Simulation summary

1. In6Se3S5 (R3m, no. 160), phosphorus replacing sulfur (PS) (site 1 of 3), substituted fraction x = 1/10: GGA-PBEsol density of states N(E) averaged over approximately EF ± 0.4 eV 0.183 states/eV per atom
2. Sn3Si7 (Imm2), N substituting for Si (site 1 of 7), 1 in 21: GGA-PBEsol (remark: doubtful: it relaxed to a cell whose proportions differ from the given one's by over 8%) density of states N(E) averaged over approximately EF ± 0.4 eV 0.178 states/eV per atom
3. D0c Pt3Al, magnesium replacing aluminum (MgAl), 25% Mg substitution: LDA density of states N(E) averaged over approximately EF ± 0.4 eV 0.638 states/eV per atom
4. Sn3Ge2 (F222): LDA density of states N(E) averaged over approximately EF ± 0.4 eV 0.104 states/eV per atom
5. NaTlSbCl6 (P312, no. 149), neutral interstitial oxygen (O_i), supercell of 27 atoms: r2SCAN-L density of states N(E) averaged over approximately EF ± 0.4 eV 0.136 states/eV per atom
6. PdAl5 (I4/mcm, no. 140): BEEF-vdW density of states N(E) averaged over approximately EF ± 0.4 eV 0.288 states/eV per atom
7. SrNi2Zn3 (Cmcm, no. 63): r²SCAN density of states N(E) averaged over approximately EF ± 0.4 eV 0.497 states/eV per atom
8. Ta3Nb2Fe (Cmmm, no. 65): r2SCAN+rVV10 density of states N(E) averaged over approximately EF ± 0.4 eV 1.038 states/eV per atom, spin polarization around the Fermi energy 7.08 %, largest single-site spin moment (m_max) 1.869 μ_B
9. CaRuCoSi2 (I-4m2, no. 119): r²SCAN density of states N(E) averaged over approximately EF ± 0.4 eV 0.470 states/eV per atom
10. AuCu4Si (C2/m), neutral Si vacancy, 24-atom cell: r2SCAN+SOC (remark: doubtful) density of states N(E) averaged over approximately EF ± 0.4 eV 0.286 states/eV per atom
11. GaSn7Si6Ge10 (P1, no. 1), dopants on mutually distant sites: HSE (remark: doubtful) density of states N(E) averaged over approximately EF ± 0.4 eV 0.096 states/eV per atom
12. Sr4Pd6Zn2Al7Ga (I-42m, no. 121): BEEF-vdW density of states N(E) averaged over approximately EF ± 0.4 eV 0.543 states/eV per atom
13. SnGe5 (Pmm2, no. 25), neutral germanium monovacancy (VGe) (site 7 of 7), supercell of 24 atoms: HSE density of states N(E) averaged over approximately EF ± 0.4 eV 0.217 states/eV per atom
14. PuCo2 (Fd-3m, no. 227), iron replacing cobalt (FeCo), substituted fraction x = 1/16: N12 (remark: doubtful) density of states N(E) averaged over approximately EF ± 0.4 eV 2.339 states/eV per atom, spin polarization around the Fermi energy 72.22 %, total spin magnetic moment of the cell 27.48 μ_B, largest single-site spin moment (m_max) 4.972 μ_B
15. WMn2Pt9 (P4/mmm), neutral Mn vacancy, 24-atom cell: GGA-PBEsol density of states N(E) averaged over approximately EF ± 0.4 eV 0.842 states/eV per atom, spin polarization around the Fermi energy 25.14 %, total spin magnetic moment of the cell 13.35 μ_B, largest single-site spin moment (m_max) 3.808 μ_B
16. Ba2La2SiGe3 (Cm, no. 8): r²SCAN density of states N(E) averaged over approximately EF ± 0.4 eV 0.649 states/eV per atom, alloy formation enthalpy from the Cmcm parent compounds BaLaSi2 and BaLaGe2 3.714 meV/atom